First-principles data

| compound | system | theory | remark | result |
|---|---|---|---|---|
| beta-Si3N4 (0001) with 6.0 OH and 6.0 NH groups per nm² | reaction O-H* + RuCpEt(CO)2 → O-Ru(C5H5)(CO)2* + C2H6 (RuCpEt(CO)2 = dicarbonyl(cyclopentadienyl)(ethyl)ruthenium), 1.50 nm² cell, gas at 10 Pa | transition-state theory on rev-vdW-DF2//r2SCAN+rVV10 | not checked against measurements; the slab has a lower form | activation energy from the local Arrhenius slope for gaseous product desorption at 250 °C 0.14 eV; lg(k_des/s⁻¹) for gaseous product desorption, T = 250 °C 12.7 |
| amorphous Al2O3 with 7.2 OH per nm² | reaction OH* + iPrOH → OiPr* + H2O (iPrOH = isopropanol), 1.11 nm² cell, gas at 10 Pa | transition-state theory on optB88-vdW//r2SCAN+rVV10 | not checked against measurements; one patch of a glass that a learned potential made; the slab has a lower form | activation energy from the local Arrhenius slope for gaseous product desorption at 250 °C 0.50 eV; lg(k_des/s⁻¹) for gaseous product desorption, T = 250 °C 11.3 |
| amorphous SiO2 with 4.1 OH/nm² | reaction [C4H10O3P]* + Ru(tmm)(CO)3 → [C4H10O3P]Ru(tmm)(CO)2* + CO (Ru(tmm)(CO)3 = tricarbonyl(trimethylenemethane)ruthenium) at a full inhibitor layer of butylphosphonic acid (bound by BuPO3H2 + OH* → PC4H10O3* + H2O; 3.4 per nm²), less one molecule per cell,, 1.45 nm² cell, gas at 10 Pa | transition-state theory on r2SCAN+rVV10 | not checked against measurements; one patch of a glass that a learned potential made; the slab has a lower form; with estimated vibrations | activation energy from the local Arrhenius slope for gaseous product desorption at 250 °C 0.24 eV; log10 of the pre-exponential of the product desorption step in s⁻¹ at 250 °C 15.1; lg(k_des/s⁻¹) for gaseous product desorption, T = 250 °C 12.9 |
| amorphous HfO2 with 6.7 OH per nm² | reaction O-H* + GaMe3 → O-GaMe2* + CH4 (GaMe3 = trimethylgallium), 1.19 nm² cell, gas at 10 Pa | transition-state theory on HSE06-D3(BJ)//r2SCAN+rVV10 | not checked against measurements; one patch of a glass that a learned potential made | activation energy from the local Arrhenius slope for gaseous product desorption at 250 °C 0.16 eV; lg(k_des/s⁻¹) for gaseous product desorption, T = 250 °C 11.1 |
| amorphous Ta2O5 with 4.7 OH/nm² | reaction O-H* + Ru(EtCp)2 → O-Ru(EtCp)* + EtCpH (Ru(EtCp)2 = bis(ethylcyclopentadienyl)ruthenium) at a full inhibitor layer of trimethoxy(propyl)silane (bound by Si(nPr)(OMe)3 + H* → SiC5H13O2* + CH4O; 1.6 per nm²), less one molecule per cell,, 1.27 nm² cell, gas at 10 Pa | transition-state theory on optB88-vdW//r2SCAN+rVV10 | not checked against measurements; one patch of a glass that a learned potential made; the slab has a lower form; with estimated vibrations | activation energy from the local Arrhenius slope for gaseous product desorption at 250 °C 2.06 eV; lg(k_des/s⁻¹) for gaseous product desorption, T = 250 °C -0.2 |